Computed values

At the DFT (r2SCAN) level, ScMgZrCu (space group P4mm) shows a ρλ product along the least favorable axis of 18.4 ×10⁻¹⁶ Ω m² and a transport spin polarization of -7 %.

At the r²SCAN+rVV10 level, K2AgEuCl6 (space group R-3m) shows a ρλ product along the least favorable axis of 126 ×10⁻¹⁶ Ω m² and a transport spin polarization of 100 %.